Q: What does LC-ωPBE-D3(BJ)/SMD//B3LYP-D4 give for the aqueous cleavage of the Sc-N bond of Sc(OH)2(H2O)-NHSc(OH)2(H2O) (a cluster model of ScN) by H2O2 (keeping its O-O bond) (plus 3 explicit H2O, etchant conc. 1 M, route beginning with attachment of the incoming group to the metal) (remark: this method missed its lab check; the metal has fewer neighbors than in many solids, so may react far more easily than its film; the metal may hold too few waters; ωB97M-V's barriers on metals are below measured ones; forms with a further bridge, which can be much lower, were left out)?
A: The Gibbs free energy barrier at 25 °C (largest rise from the reactants or any preceding minimum) is 58.1 kJ mol⁻¹ and the log10 of the Eyring rate constant per bond (s⁻¹) at 25 °C and 1 M etchant is 2.6.

Q: What does LC-ωPBE-D3(BJ)/SMD//B3LYP-D4 give for the aqueous cleavage of the Si-C bond of Si(OH)3-CH2NH2 (a cluster model of a low-k film, as made or after a plasma) by F⁻ (3 further explicit waters, etchant at 1 mol/L, associative path) (remark: this method missed its lab check)?
A: The Gibbs free energy barrier at 25 °C (largest rise from the reactants or any preceding minimum) is 126.7 kJ mol⁻¹ and the log10 of the Eyring rate constant per bond (s⁻¹) at 25 °C and 1 M etchant is -9.4.

Q: What does LC-ωPBE-D3(BJ)/SMD//B3LYP-D4 give for Si–O bond cleavage by aqueous HF2⁻ in the low-k organosilicate cluster model Si(CH3)2(OH)-OH (3 additional explicit water molecules, 1 M etchant, associative mechanism) (remark: this method missed its lab check)?
A: The Gibbs free energy barrier at 25 °C (largest rise from the reactants or any preceding minimum) is 69.1 kJ mol⁻¹ and the log10 of the Eyring rate constant per bond (s⁻¹) at 25 °C and 1 M etchant is 0.7.

Task: estimate the ωB97M-V/SMD//B3LYP-D4 result for the cleavage of the Y–O bond by HCl in water for the Y(OH)F(H2O)-OY(OH)2(H2O) cluster model of Y2O3 (3 additional explicit water molecules, 1 M preassociated etchant, incoming ligand binds to the metal first) (remark: this method missed its lab check; the metal has fewer neighbors than in many solids, so may react far more easily than its film; the metal may hold too few waters; ωB97M-V's barriers on metals are below measured ones; forms with a further bridge, which can be much lower, were left out).
Answer: Gibbs free energy barrier at 25 °C (largest rise from the reactants or any preceding minimum) 50.6 kJ mol⁻¹ and lg(k/s⁻¹) per bond from Eyring theory at 25 °C and c(preassociated etchant) = 1 mol/L 3.9

Q: What does LC-ωPBE-D3(BJ)/SMD//B3LYP-D4 give for the aqueous reaction Si(NH2)3-NHSiH3 + OH⁻ (Si–N scission, SiN_x cluster model) (3 additional explicit water molecules, 1 M etchant, associative pathway, not the lowest path found) (remark: this method missed its lab check; ωB97M-V's Si-N barriers are far below those from measured etch rates)?
A: The Gibbs free energy barrier at 25 °C (largest rise from the reactants or any preceding minimum) is 69.7 kJ mol⁻¹.

Task: estimate the LC-ωPBE-D3(BJ)/SMD//B3LYP-D4 result for HF-promoted aqueous Si–F hydrolysis in Si(SiH3)3–F (a model cluster for Si after halogen etching) (3 additional explicit water molecules, 1 M etchant, associative mechanism) (remark: this method missed its lab check).
Answer: Gibbs free energy barrier at 25 °C (largest rise from the reactants or any preceding minimum) 66.2 kJ mol⁻¹ and log10 of the Eyring rate constant per bond (s⁻¹) at 25 °C and 1 M etchant 1.2

Q: What does ωB97M-V/SMD//B3LYP-D4 give for the aqueous cleavage of the B-O bond of B(OH)2-OSi(OH)3 (a cluster model of borosilicate glass) by HCl (3 further explicit waters, etchant at 1 mol/L, its parts already together, associative path) (remark: this method missed its lab check)?
A: The Gibbs free energy barrier at 25 °C (largest rise from the reactants or any preceding minimum) is 91.3 kJ mol⁻¹ and the lg(k/s⁻¹) per bond from Eyring theory at 25 °C and c(preassociated etchant) = 1 mol/L is -3.2.

Task: estimate the ωB97M-V/C-PCM//B3LYP-D4 result for the aqueous cleavage of the Si-C bond of Si(OH)3-CH=CH2 (a cluster model of a low-k film, as made or after a plasma) by OH⁻ (3 additional explicit water molecules, 1 M etchant, associative mechanism) (remark: this method missed its lab check; B3LYP-D4 and ωB97M-V disagree, so the saddle may be misplaced).
Answer: Gibbs free energy barrier at 25 °C (largest rise from the reactants or any preceding minimum) 101.5 kJ mol⁻¹ and log10 of the Eyring rate constant per bond (s⁻¹) at 25 °C and 1 M etchant -5.0